Calculated properties

Formula, System, Method, Remark, "E_removal (easiest site found, any ligands from the surface) [eV]"
initially clean Si(100)-p(2×2) with buckled dimers after adsorption of 3.4 F atoms per nm², "removal of one surface atom as SiF2(g), 1.18 nm² cell", r²SCAN+rVV10, not checked against measurements; an upper bound, 4.81
Br/TiN(100) with 8.4 Br atoms nm⁻² adsorbed on the originally clean surface, "removal of one surface atom as TiBr(g), 0.71 nm² cell", rev-vdW-DF2//r²SCAN+rVV10, not checked against measurements; an upper bound, 7.27
initially unpassivated aluminum (110) surface with oxygen adsorbed to an areal density of 26.7 atoms/nm², "removal of one surface atom as AlO(g), 0.90 nm² cell", RPBE//r²SCAN+rVV10, "not checked against measurements; a rebuilt layer, which a real surface needn't reach; an upper bound", 6.47
F/AlN(10-10) with 4.3 F atoms nm⁻² adsorbed on the originally clean surface, "removal of one surface atom as AlF3(g), 0.93 nm² cell", HSE06//r²SCAN+rVV10, "not checked against measurements; a rebuilt layer, which a real surface needn't reach; an upper bound", 6.79
reconstructed clean β-Si3N4(0001) surface after replacement of 2.7 N atoms per nm² with 3 F each, "removal of one surface atom as SiF4(g), 1.50 nm² cell", rev-vdW-DF2//r²SCAN+rVV10, "not checked against measurements; a rebuilt layer, which a real surface needn't reach; an upper bound; this coverage is unstable against its neighbours, or a lower structure was missed", 5.13
initially unpassivated tungsten (110) surface with oxygen adsorbed to an areal density of 14.2 atoms/nm², "removal of one surface atom as W(g), 0.85 nm² cell", RPBE//r²SCAN+rVV10, not checked against measurements; an upper bound, 9.96
hydroxylated α-Al2O3(0001) (15.3 μ-OH nm⁻²) after adsorbing 1.5 HCl nm⁻², "removal of one surface atom as H2O(g), 1.37 nm² cell", HSE06//r²SCAN+rVV10, not checked against measurements; an upper bound, 1.06
initially unpassivated silver (111) surface with chlorine adsorbed to an areal density of 20.8 atoms/nm², "removal of one surface atom as AgCl(g), 0.86 nm² cell", RPBE//r²SCAN+rVV10, "not checked against measurements; a rebuilt layer, which a real surface needn't reach; an upper bound", 0.68
"initially bare α-MoO3(010), after adsorbing 3.1 HF per nm²", "removal of one surface atom as H2O(g), 1.29 nm² cell", r²SCAN+rVV10, not checked against measurements; an upper bound; the slab may be too thin, 1.02
"initially bare Ge(100), with buckled dimers (p(2×2)), after adsorbing 9.4 H per nm²", "removal of one surface atom as GeH2(g), 1.28 nm² cell", rev-vdW-DF2//r²SCAN+rVV10, "not checked against measurements; a rebuilt layer, which a real surface needn't reach; an upper bound", 3.30
"initially bare NiSi(010), in the setting Pnma, whose b is the shortest axis, after adsorbing 10.6 I per nm²", "removal of one surface atom as NiI(g), 1.13 nm² cell", rev-vdW-DF2//r²SCAN+rVV10, "not checked against measurements; a rebuilt layer, which a real surface needn't reach; an upper bound; the starting surface has a lower form", 4.23
"HF-dosed m-ZrO2(-111), initially clean, at an uptake of 10.5 HF nm⁻²", "removal of one surface atom as ZrF4(g), 1.33 nm² cell", rev-vdW-DF2//r²SCAN+rVV10, "not checked against measurements; a rebuilt layer, which a real surface needn't reach; an upper bound", 2.55
"anatase TiO2(101) following replacement of oxygen by fluorine on the bare surface, 3.4 O/nm² removed and 2 F added per O", "removal of one surface atom as TiF4(g), 1.16 nm² cell", r²SCAN+rVV10, not checked against measurements; an upper bound, 3.65
F-containing a-HfO2 with 3.3 HF/nm² adsorbed (rearranged structure), "removal of one surface atom as HfF4(g), 1.20 nm² cell", rev-vdW-DF2//r²SCAN+rVV10, "not checked against measurements; a rebuilt layer, which a real surface needn't reach; an upper bound; one patch of a glass that a learned potential made", 3.49
initially unpassivated copper (100) surface with oxygen adsorbed to an areal density of 7.9 atoms/nm², "removal of one surface atom as Cu(g), 1.01 nm² cell", RPBE//r²SCAN+rVV10, not checked against measurements; an upper bound, 2.74
"monolayer MoS2, after adsorbing 5.7 F per nm²", "removal of one surface atom as SF4(g), 1.40 nm² cell", r²SCAN+rVV10, "not checked against measurements; a rebuilt layer, which a real surface needn't reach; an upper bound; its electronic state is in doubt", 1.92
initially unpassivated ruthenium (0001) surface with hydrogen adsorbed to an areal density of 11.9 atoms/nm², "removal of one surface atom as Ru(g), 0.76 nm² cell", rev-vdW-DF2//r²SCAN+rVV10, not checked against measurements; an upper bound, 8.77
initially unpassivated molybdenum (100) surface with fluorine adsorbed to an areal density of 7.6 atoms/nm², "removal of one surface atom as Mo(g), 0.79 nm² cell", RPBE//r²SCAN+rVV10, not checked against measurements; an upper bound; r2SCAN+rVV10's magnetism here may be an artefact, 5.77
OH-bearing a-InGaZnO4 + 6.9 HCl(ads)/nm² in a rearranged geometry, "removal of one surface atom as ZnCl2(g), 1.16 nm² cell", HSE06//r²SCAN+rVV10, "not checked against measurements; a rebuilt layer, which a real surface needn't reach; an upper bound; one patch of a glass that a learned potential made", 1.21
"restructured amorphous SiO2 bearing OH groups, of which 4.1 per nm² have been replaced with fluorine", "removal of one surface atom as SiF4(g), 1.45 nm² cell", rev-vdW-DF2//r²SCAN+rVV10, "not checked against measurements; a rebuilt layer, which a real surface needn't reach; an upper bound; one patch of a glass that a learned potential made", 7.97
originally adsorbate-free (111) facet of bixbyite In2O3 after an uptake of 1.7 HF per nm², "removal of one surface atom as H2O(g), 1.78 nm² cell", r²SCAN+rVV10, not checked against measurements; an upper bound, 2.73
"initially bare NiAl(110), after adsorbing 13.0 N per nm²", "removal of one surface atom as Ni(g), 0.92 nm² cell", rev-vdW-DF2//r²SCAN+rVV10, "not checked against measurements; a rebuilt layer, which a real surface needn't reach; an upper bound", 4.94
"4H-SiC(0001) slab with each top Si singly terminated by OH, after one-for-one replacement of OH with Cl to a coverage of 6.1 Cl/nm²", "removal of one surface atom as SiCl4(g), 0.98 nm² cell", RPBE//r²SCAN+rVV10, not checked against measurements; an upper bound; on the hexagonally stacked one of this polytype's two terraces; the starting surface has a lower form, 5.13
"Si0.5Ge0.5(100)-(2×1), with one H on each dimer atom, after adsorbing 4.9 HF per nm²", "removal of one surface atom as SiF4(g), 1.23 nm² cell", r²SCAN+rVV10, "not checked against measurements; a rebuilt layer, which a real surface needn't reach; an upper bound; one random arrangement of the alloy", 2.19
"fluorinated wurtzite-phase ZnO(10-10) in a rearranged configuration carrying F, with O atoms replaced at an areal density of 1.5 nm⁻², each by 2 F", "removal of one surface atom as ZnF2(g), 1.34 nm² cell", HSE06//r²SCAN+rVV10, "not checked against measurements; a rebuilt layer, which a real surface needn't reach; an upper bound", 2.52
"GaN(0001) with every outermost Ga singly capped (OH:H2O = 3:1), after adsorptive uptake of 7.6 HCl nm⁻²", "removal of one surface atom as NH3(g), 1.05 nm² cell", rev-vdW-DF2//r²SCAN+rVV10, "not checked against measurements; a rebuilt layer, which a real surface needn't reach; an upper bound; the polar slab has an unscreened field; the starting surface has a lower form", 1.48